r²SCAN+rVV10 predicts that the removal of one surface atom as SiF4(g) on F-adsorbed Si(111) (θ = 5.2 F/nm², clean starting surface: 2×2 with adatoms and rest atoms) (simulation cell with a 1.53 nm² cross-section parallel to the surface) (remark: not checked against measurements; a rebuilt layer, which a real surface needn't reach; an upper bound) has a minimum removal energy over the sites sampled, any ligands coming from the surface of 2.31 eV. rev-vdW-DF2//r²SCAN+rVV10 gives the removal of one surface atom as CI4(g) on H-passivated 4H-SiC(0001), one H per surface Si, after H→I exchange of 6.1 atoms per nm² (simulation cell with a 0.98 nm² cross-section parallel to the surface) (remark: not checked against measurements; an upper bound; on the hexagonally stacked one of this polytype's two terraces) a minimum removal energy over the sites sampled, any ligands coming from the surface of 11.71 eV. HSE06//r²SCAN+rVV10 gives the removal of one surface atom as CCl4(g) on diamond(100)(2×1) + 15.8 Cl/nm², adsorbed on the bare symmetric-dimer surface (simulation cell with a 1.01 nm² cross-section parallel to the surface) (remark: not checked against measurements; a rebuilt layer, which a real surface needn't reach; an upper bound; r2SCAN+rVV10's magnetism here may be an artefact) a minimum removal energy over the sites sampled, any ligands coming from the surface of 4.03 eV. RPBE//r²SCAN+rVV10 gives the removal of one surface atom as GeCl(g) on partially Cl-substituted Ge(100)-(2×1) with one OH and one H per dimer and all OH on the same side of the row, 1.6 OH nm⁻² exchanged for Cl (simulation cell with a 1.28 nm² cross-section parallel to the surface) (remark: not checked against measurements; an upper bound) a minimum removal energy over the sites sampled, any ligands coming from the surface of 3.48 eV. r²SCAN+rVV10 gives the removal of one surface atom as H2O(g) on initially bare tetragonal SrTiO3(001), TiO2-ended, after adsorbing 2.5 HCl per nm² (1.21 nm² cell) (remark: not checked against measurements; an upper bound) a minimum removal energy over the sites sampled, any ligands coming from the surface of 1.60 eV. HSE06//r²SCAN+rVV10 predicts that the removal of one surface atom as SiF4(g) on initially bare Si0.5Ge0.5(100), with buckled dimers (p(2×2)), after adsorbing 6.5 HF per nm² (1.23 nm² cell) (remark: not checked against measurements; a rebuilt layer, which a real surface needn't reach; an upper bound; one random arrangement of the alloy) has a minimum removal energy over the sites sampled, any ligands coming from the surface of 2.00 eV. RPBE//r²SCAN+rVV10 predicts that the removal of one surface atom as GaF3(g) on GaN(10-10), with one OH on each top Ga and one H on each top N, after adsorbing 4.1 HF per nm² (0.99 nm² cell) (remark: not checked against measurements; a rebuilt layer, which a real surface needn't reach; an upper bound) has a minimum removal energy over the sites sampled, any ligands coming from the surface of 4.21 eV. RPBE//r²SCAN+rVV10 gives the removal of one surface atom as AlF3(g) on hydroxylated α-Al2O3(1-102), with 4.1 terminal OH and 4.1 bridging OH per nm², after adsorbing 4.9 HF per nm² (1.22 nm² cell) (remark: not checked against measurements; an upper bound; the starting surface has a lower form) a minimum removal energy over the sites sampled, any ligands coming from the surface of 3.39 eV. r²SCAN+rVV10 predicts that the removal of one surface atom as RhBr3(g) on initially bare Rh(100), after adsorbing 10.5 Br per nm² (1.15 nm² cell) (remark: not checked against measurements; a rebuilt layer, which a real surface needn't reach; an upper bound; r2SCAN+rVV10's magnetism here may be an artefact) has a minimum removal energy over the sites sampled, any ligands coming from the surface of 3.08 eV. rev-vdW-DF2//r²SCAN+rVV10 gives the removal of one surface atom as H2O(g) on bixbyite-type Y2O3(111) prefluorinated with 3.1 F/nm² in bridge sites, after uptake of 3.1 HF/nm² (simulation cell with a 1.94 nm² cross-section parallel to the surface) (remark: not checked against measurements; a rebuilt layer, which a real surface needn't reach; an upper bound) a minimum removal energy over the sites sampled, any ligands coming from the surface of 1.57 eV. r²SCAN+rVV10 gives the removal of one surface atom as RuF5(g) on F/Ru(10-10) with 13.1 F atoms nm⁻² adsorbed on the originally clean surface (simulation cell with a 0.92 nm² cross-section parallel to the surface) (remark: not checked against measurements; an upper bound; its electronic state is in doubt; r2SCAN+rVV10's magnetism here may be an artefact) a minimum removal energy over the sites sampled, any ligands coming from the surface of 6.23 eV. RPBE//r²SCAN+rVV10 gives the removal of one surface atom as Zr(g) on initially bare ZrN(100) with 7.2 N per 100 Å² replaced by O (simulation cell with a 0.84 nm² cross-section parallel to the surface) (remark: not checked against measurements; an upper bound) a minimum removal energy over the sites sampled, any ligands coming from the surface of 6.08 eV. rev-vdW-DF2//r²SCAN+rVV10 predicts that the removal of one surface atom as IrO3(g) on O/Ir(111) with 15.7 O atoms nm⁻² adsorbed on the originally clean surface (simulation cell with a 0.76 nm² cross-section parallel to the surface) (remark: not checked against measurements; a rebuilt layer, which a real surface needn't reach; an upper bound) has a minimum removal energy over the sites sampled, any ligands coming from the surface of 2.37 eV. r²SCAN+rVV10 gives the removal of one surface atom as WF(g) on F/W(100) with 2.5 F atoms nm⁻² adsorbed on the originally clean surface (simulation cell with a 0.80 nm² cross-section parallel to the surface) (remark: not checked against measurements; an upper bound; r2SCAN+rVV10's magnetism here may be an artefact) a minimum removal energy over the sites sampled, any ligands coming from the surface of 8.83 eV. r²SCAN+rVV10 predicts that the removal of one surface atom as AuO(g) on O/Au(111) with 10.3 O atoms nm⁻² adsorbed on the originally clean surface (simulation cell with a 0.87 nm² cross-section parallel to the surface) (remark: not checked against measurements; a rebuilt layer, which a real surface needn't reach; an upper bound) has a minimum removal energy over the sites sampled, any ligands coming from the surface of 4.86 eV. rev-vdW-DF2//r²SCAN+rVV10 gives the removal of one surface atom as AgO(g) on O/Ag(111) with 20.8 O atoms nm⁻² adsorbed on the originally clean surface (simulation cell with a 0.86 nm² cross-section parallel to the surface) (remark: not checked against measurements; a rebuilt layer, which a real surface needn't reach; an upper bound; the slab may be too thin) a minimum removal energy over the sites sampled, any ligands coming from the surface of 3.65 eV. RPBE//r²SCAN+rVV10 predicts that the removal of one surface atom as H2O(g) on originally adsorbate-free (111) facet of bixbyite In2O3 after an uptake of 10.1 HCl per nm² (simulation cell with a 1.78 nm² cross-section parallel to the surface) (remark: not checked against measurements; a rebuilt layer, which a real surface needn't reach; an upper bound) has a minimum removal energy over the sites sampled, any ligands coming from the surface of 0.74 eV. RPBE//r²SCAN+rVV10 gives the removal of one surface atom as Ni(g) on N/NiSi(010) (coverage 10.6 atoms nm⁻², clean starting surface, Pnma cell with b shortest) (simulation cell with a 1.13 nm² cross-section parallel to the surface) (remark: not checked against measurements; a rebuilt layer, which a real surface needn't reach; an upper bound; the starting surface has a lower form) a minimum removal energy over the sites sampled, any ligands coming from the surface of 4.53 eV. HSE06//r²SCAN+rVV10 predicts that the removal of one surface atom as TiF4(g) on hydroxylated anatase TiO2(001) with 4.7 × 10¹⁴ terminal OH cm⁻² and 4.7 × 10¹⁴ adsorbed HF cm⁻² (simulation cell with a 1.28 nm² cross-section parallel to the surface) (remark: not checked against measurements; a rebuilt layer, which a real surface needn't reach; an upper bound) has a minimum removal energy over the sites sampled, any ligands coming from the surface of 3.29 eV. RPBE//r²SCAN+rVV10 gives the removal of one surface atom as GaBr(g) on initially bare (110)-oriented GaAs after a surface uptake of 4.4 × 10¹⁴ HBr/cm² (simulation cell with a 1.35 nm² cross-section parallel to the surface) (remark: not checked against measurements; an upper bound) a minimum removal energy over the sites sampled, any ligands coming from the surface of 1.89 eV. HSE06//r²SCAN+rVV10 gives the removal of one surface atom as SiBr4(g) on rearranged form of bare β-Si3N4(0001), after replacing 1.3 N per nm² by 3 Br each (1.50 nm² cell) (remark: not checked against measurements; a rebuilt layer, which a real surface needn't reach; an upper bound) a minimum removal energy over the sites sampled, any ligands coming from the surface of 9.11 eV. r²SCAN+rVV10 gives the removal of one surface atom as H2O(g) on initially bare wurtzite ZnO(10-10), after adsorbing 3.0 HCl per nm² (1.34 nm² cell) (remark: not checked against measurements; an upper bound) a minimum removal energy over the sites sampled, any ligands coming from the surface of 3.35 eV. r²SCAN+rVV10 predicts that the removal of one surface atom as HfF(g) on initially clean HfN(100) after adsorption of 2.5 F atoms per nm² (simulation cell with a 0.81 nm² cross-section parallel to the surface) (remark: not checked against measurements; an upper bound) has a minimum removal energy over the sites sampled, any ligands coming from the surface of 7.96 eV. rev-vdW-DF2//r²SCAN+rVV10 predicts that the removal of one surface atom as AlBr(g) on initially bare Al(100), after adsorbing 6.3 Br per nm² (1.27 nm² cell) (remark: not checked against measurements; a rebuilt layer, which a real surface needn't reach; an upper bound) has a minimum removal energy over the sites sampled, any ligands coming from the surface of 2.00 eV. r²SCAN+rVV10 predicts that the removal of one surface atom as H2O(g) on initially bare Cu2O(111), after adsorbing 4.8 HBr per nm² (1.24 nm² cell) (remark: not checked against measurements; a rebuilt layer, which a real surface needn't reach; an upper bound) has a minimum removal energy over the sites sampled, any ligands coming from the surface of 0.67 eV. RPBE//r²SCAN+rVV10 gives the removal of one surface atom as H2O(g) on reconstructed α-cristobalite SiO2(101) with NH2, after adsorbing 1.2 HCl per nm² (simulation cell with a 1.63 nm² cross-section parallel to the surface) (remark: not checked against measurements; an upper bound; the surface is metastable, as it has a lower form) a minimum removal energy over the sites sampled, any ligands coming from the surface of 3.54 eV.